Computed values

Li4CuCl5 (space group R3m) | GGA-PBEsol | calculated smallest direct gap 1.828 eV